| formula | symmetry | measured | functional | result |
|---|---|---|---|---|
| rhombohedral Tl₂MgC₂O₆ | R3̄m, No. 166 | - | HSE06 | theoretical smallest direct gap 4.48 eV; ρ_calc 5.31 g/cm³; decomposition energy (negative if stable) 7 meV/atom |
| Ca3PbF8 | Pm-3m | - | HSE06 | theoretical smallest direct gap 7.07 eV; theoretical band gap in the presence of spin-orbit coupling 5.94 eV; ρ_calc 4.54 g/cm³; decomposition energy (negative if stable) 20 meV/atom |
| In2(NO2)Cl5 | Amm2 | - | HSE06 | theoretical smallest direct gap 4.00 eV |
| monoclinic palladium zirconium chloride (PdZrCl₆) | C2/c, No. 15 | - | HSE06 | theoretical smallest direct gap 3.19 eV |
| monoclinic BaS₂ (barium disulfide) | C2/c, No. 15 | - | HSE06 | theoretical smallest direct gap 2.75 eV |
| hexagonal radium lanthanum silver chloride (RaLaAgCl₆) | P6̄, No. 174 | - | HSE06 | theoretical smallest direct gap 5.26 eV |
| tetragonal CuNa₅O₂Te | P4/mmm, No. 123 | - | PBEsol | theoretical smallest direct gap 1.64 eV |
| orthorhombic Na₃PSe₂S₂ | Fmm2, No. 42 | - | r2SCAN+rVV10 | theoretical smallest direct gap 1.92 eV |
| orthorhombic AgSbSe₂ (silver antimony selenide) | Cmc2₁, No. 36 | - | HSE06 | theoretical smallest direct gap 1.59 eV |
| monoclinic Pb₂GeCl₆ | P2₁/c, No. 14 | - | HSE06 | theoretical smallest direct gap 4.57 eV |
| orthorhombic Na₂ZnCl₄ (sodium tetrachlorozincate) | Pnma, No. 62 | - | HSE06 | theoretical smallest direct gap 6.18 eV |
| double perovskite ReSr₂LiO₆ | I4/m, No. 87 | - | HSE06 | theoretical smallest direct gap 3.30 eV |
| tetragonal Rb₂Br₃ClF₂ | P4mm, No. 99 | - | HSE06 | theoretical smallest direct gap 3.31 eV |
| hexagonal PtS₂ (platinum(IV) sulfide) | P6₃mc, No. 186 | - | HSE06 | theoretical smallest direct gap 1.90 eV |
| CsBrO3 | R3m | - | HSE06 | theoretical smallest direct gap 5.93 eV; ρ_calc 4.06 g/cm³; decomposition energy (negative if stable) 208 meV/atom |
| monoclinic sodium vanadium tungsten oxide (NaVWO₆) | Cc, No. 9 | - | HSE06 | theoretical smallest direct gap 3.96 eV |
| triclinic BiGeO₆As | P1, No. 1 | - | HSE06 | theoretical smallest direct gap 5.17 eV; ρ_calc 5.29 g/cm³; decomposition energy (negative if stable) 88 meV/atom |
| orthorhombic cesium silver vanadium sulfide (Cs₂AgVS₄) | Fddd, No. 70 | - | HSE06 | theoretical smallest direct gap 2.60 eV |
| monoclinic mercury chloride (Hg₃Cl₂) | C2/m, No. 12 | - | HSE06 | theoretical smallest direct gap 1.53 eV |
| rhombohedral CsSi₄Se₁₀H₃ | R3, No. 146 | - | r2SCAN+rVV10 | theoretical smallest direct gap 3.02 eV |
| Li5AgAs2 | Pmmn | - | HSE06 | theoretical smallest direct gap 1.49 eV; ρ_calc 3.69 g/cm³; decomposition energy (negative if stable) -1 meV/atom |
| cadmium tin phosphide chalcopyrite | - | band gap 1.17 eV (chalcopyrite, 298 K, direct) | r²SCAN | theoretical smallest direct gap 0.78 eV |
| rhombohedral magnesium mercury oxide (MgHgO₂) | R3̄m, No. 166 | - | HSE06 | theoretical smallest direct gap 3.76 eV; ρ_calc 7.94 g/cm³; decomposition energy (negative if stable) 16 meV/atom |
| rock-salt potassium bromide | - | band gap 7.4 eV (rock salt, mostly low-temperature values) | HSE06 | theoretical smallest direct gap 5.68 eV |